First-principles data

## Mg₄PtPdGe₂(11-20) surface (space group P-6m2), 4.4-Å-thick slab
DFT (PBEsol) results
γ_surf: 1.04 J/m^2

## SrMg₅P₄(11-20) surface (space group P-3m1), 6.3-Å-thick slab
DFT (r2SCAN) results
γ_surf: 0.98 J/m^2

## NbNi₂(0 0 1) surface (space group I4/mmm), 11.7-Å-thick slab
HSEsol results
remark: doubtful: it includes the strain energy of another functional's geometry
γ_surf: 2.83 J/m^2

## SrNi₄In₂(1 0 1) surface (space group I4/mcm), 8.3-Å-thick slab
r2SCAN+rVV10 results
remark: doubtful: it includes the strain energy of another functional's geometry
γ_surf: 1.39 J/m^2

## Hf₂MoSi₂(1 0 0) surface (space group P4/mbm), 6.6-Å-thick slab
DFT (PBEsol) results
γ_surf: 2.77 J/m^2

## Y₅Bi₄Se(1 0 0) surface (space group I4/m), 9.7-Å-thick slab
PET-OMAD-S (machine-learned potential) results
γ_surf: 0.75 J/m^2

## PtNi₂Al₃(10-10) surface (space group P-3m1), 3.6-Å-thick slab
DFT (PBEsol) results
γ_surf: 2.07 J/m^2

## ordered Hf₀.₂Zr₀.₈Zn(1 1 0) surface (space group P4/mmm), 4.6-Å-thick slab
SOGGA results
remark: doubtful: it includes the strain energy of another functional's geometry
γ_surf: 2.03 J/m^2